Calculated properties

Q: What does HSE give for tin bismuth indium selenide (Sn₂Bi₃InSe₈) in C2/m?
A: The formation energy is -0.4 eV/atom.

Task: estimate the HLE16 result for sodium lithium bismuth oxide (Na₅LiBi₂O₈) in Cmmm.
Answer: onset of strong absorption (10 per μm) 1.869 eV, reflectance at 589 nm 18.69 %, refractive index at 589 nm 2.262, extinction coefficient at 589 nm 0.698, refractive index at 193 nm 1.504 and extinction coefficient at 193 nm 0.483